Q: What does DFT (PBEsol) give for tetragonal Au2InSn2Sb (space group P-4m2, tetragonal)?
A: The bulk modulus is 77 GPa.

Task: estimate the DFT (PBEsol) result for rhombohedral ScMnFe3Co (space group R3m, rhombohedral).
Answer: bulk modulus 163 GPa